Calculated properties

formula  system  method  remark  net Ir loading per cycle at T = 100 °C [atoms/nm²]
thermal ALD of Ir on Ir(111) from IrCp(CO)2, then H2  doses: 10 Pa for 2 s then 100 Pa for 10 s, with 5 s purges  a mean-field microkinetic model on RPBE//rev-vdW-DF2 (worse than guessing on published processes)  this model missed its lab check; the precursor already loosens a ligand as it lands; the model has no sink for the precursor's carbon, so any that stays limits growth; no growth of Ir; that may be false, as this functional puts deposition too far uphill  0.00